GaSbTa2O8 in P2 / DFT-HSE06 / mean bond length at the Sb site for 2-fold coordination 2.164 angstrom / mean bond length at the Ga site for 2-fold coordination 1.925 angstrom
InAlB2SbP3 in Pmm2, #25 / DFT-r2SCAN / mean bond length at the Sb site for 2-fold coordination 2.382 angstrom